Calculated properties

## FeSi-type RuSi, (001) surface plane, 11.7 Å slab
DFT (LDA) results
surface energy per unit area: 2.52 J/m²

## θ-TaN [P-6m2], (11-20) surface, 7.3 Å film
SevenNet-0 (machine-learned potential) results
surface energy per unit area: 2.02 J/m²